Calculated properties

TiAu<sub>4</sub>Al<sub>3</sub> [P4/mmm] by GGA-PBEsol => N(E) within ~0.2 eV of E<sub>F</sub> 0.324 states/eV per atom, G<sub>H</sub> 34.02 GPa, Young's modulus (Voigt–Reuss–Hill average) 94.79 GPa, elastic stiffness coefficient c<sub>11</sub> 218.3 GPa, elastic stiffness coefficient c<sub>12</sub> 96.18 GPa, elastic stiffness coefficient c<sub>13</sub> 127.1 GPa
HfTa<sub>2</sub>TiN<sub>2</sub> [Pm] by HSEsol => N(E) within ~0.2 eV of E<sub>F</sub> 0.208 states/eV per atom